amorphous SiO2 surface with an OH density of 4.1 nm⁻², reaction O-H* + Si2Cl6 → O-Si(SiCl3)Cl2* + HCl, 1.45 nm² cell, gas at 10 Pa by transition-state theory on rev-vdW-DF2//r2SCAN+rVV10 (remark: this method missed its lab check on sticking probabilities; one patch of a glass that a learned potential made; the saddle may be that of another motion; the slab has a lower form) → Arrhenius activation energy for reaction from the adsorbed state (250 °C) 0.78 eV, log10 of the forward rate constant from the adsorbed state (s⁻¹) at 250 °C 3.8, log10(k_−1/s⁻¹) for the reverse step at 250 °C 1.3, lg of the reactive collision probability at the surface at 250 °C -7.6